the reaction SiHBr3* → SiHBr2* + Br* on Si-terminated ZrSi2(021) (axes c < a < b); optB88-vdW//rev-vdW-DF2 (remark: not checked against measurements); reaction energy with each species adsorbed separately -1.66 eV